Compound	Space group	System	Functional	Remark	Result
Sn2Sc2Mg	P4/mbm, tetragonal	with the lattice vectors of MgSc2Ge2	optPBE-vdW	-	density of electronic states g(E) within roughly 0.2 eV on either side of the Fermi level 0.406 states/eV per atom
GaMg	C2/m, monoclinic	under uniaxial strain of +1.6% in the [001] direction	r2SCAN meta-GGA	doubtful: the cells may differ in a second way, such as a distortion that only some of them made, so their differences needn't come from the stated change	density of electronic states g(E) within roughly 0.2 eV on either side of the Fermi level 0.348 states/eV per atom; Fermi velocity averaged over the Fermi surface 10.76 10⁵ m/s; strain energy E_s 0.286 meV atom⁻¹; tension-positive uniaxial stress 0.711 GPa
Pb2ZnFeO6	R3, rhombohedral	+3% strain along the [0001] axis, no transverse cell relaxation	vdW-DF-cx	-	density of electronic states g(E) within roughly 0.2 eV on either side of the Fermi level 0.282 states/eV per atom; spin polarization around the Fermi energy -8.12 %; maximum spin magnetic moment on a single atom 3.660 μ_B
AlNi2V	P4/mmm, tetragonal	ε_biax = +2% in the (001) plane	r2SCAN meta-GGA	-	density of electronic states g(E) within roughly 0.2 eV on either side of the Fermi level 0.914 states/eV per atom; Fermi velocity averaged over the Fermi surface 3.290 10⁵ m/s; strain energy E_s 4.000 meV atom⁻¹; average in-plane stress (tensile positive) 3.118 GPa
Au2PdTa3	P4/mmm, tetragonal	-	optB88-vdW	-	density of electronic states g(E) within roughly 0.2 eV on either side of the Fermi level 0.666 states/eV per atom
Ta2SnS4Se2	P3m1	+1.2% biaxial strain in the (0001) plane	r²SCAN+D3(BJ)	-	density of electronic states g(E) within roughly 0.2 eV on either side of the Fermi level 0.659 states/eV per atom; strain energy E_s 3.934 meV atom⁻¹; average in-plane stress (tensile positive) 2.532 GPa
Pd6ZrLa	P4/mmm, tetragonal	under uniaxial strain of -0.75% in the [100] direction	GGA-PBEsol	-	density of electronic states g(E) within roughly 0.2 eV on either side of the Fermi level 0.172 states/eV per atom; strain energy E_s 0.501 meV atom⁻¹; tension-positive uniaxial stress -1.272 GPa
InHfTi2N4	P2/m	+4.5% shear strain between [001] and [010]	OFR2	-	density of electronic states g(E) within roughly 0.2 eV on either side of the Fermi level 0.485 states/eV per atom